DFT results

r2SCAN run on hexagonal TiWN2 (No. 187) finished: mean density of states in a window of roughly ±0.2 eV centred on E_F = 0.155 states/eV per atom, ⟨v_F⟩ = 2.597 10⁵ m/s, direction-averaged ω_p = 1.651 eV, Drude plasma frequency for light polarized in the basal plane = 1.846 eV, direction-averaged resistivity scaling figure of merit (ρ_0λ) = 51.74 10⁻¹⁶ Ω m², product of resistivity and electron mean free path in the ab plane = 43.51 10⁻¹⁶ Ω m²